Simulation summary

scheelite-type sodium perrhenate
functional: r2SCAN+rVV10
εs: 6.7